{"compound": "antipolar orthorhombic (Pbca) Hf0.5Zr0.5O2", "system": "clamped to the polar phase's (011) plane at -2% biaxial strain, in its own lowest orientation, one quasi-random Hf16Zr16O64 cell", "method": "r2SCAN+rVV10", "effective coordination number of Hf": 6.9, "mean bond length of Hf [Å]": 2.122, "effective coordination number of Zr": 6.8, "mean bond length of Zr [Å]": 2.134, "effective coordination number of O": 3.4, "mean bond length of O [Å]": 2.126}
{"compound": "polar orthorhombic Hf0.5Zr0.5O2 (Pca2₁) with N on 3.12% of anion sites, charge-compensated by vacancies on 1.56% of O sites", "system": "clamped to the polar phase's (111) plane at -2% biaxial strain, in its own lowest orientation, one quasi-random Hf16Zr16O61N2 cell", "method": "r2SCAN+rVV10", "effective coordination number of Hf": 6.7, "mean bond length of Hf [Å]": 2.120, "effective coordination number of Zr": 6.7, "mean bond length of Zr [Å]": 2.131, "effective coordination number of O": 3.4, "mean bond length of O [Å]": 2.125}
{"compound": "antipolar orthorhombic (Pbca) HfO2 with S on 1.56% of the anion sites", "system": "stress-free, Hf32O63S cell", "method": "r2SCAN+rVV10", "effective coordination number of Hf": 6.8, "mean bond length of Hf [Å]": 2.139, "effective coordination number of O": 3.5, "mean bond length of O [Å]": 2.135, "effective coordination number of S": 3.2, "mean bond length of S [Å]": 2.421}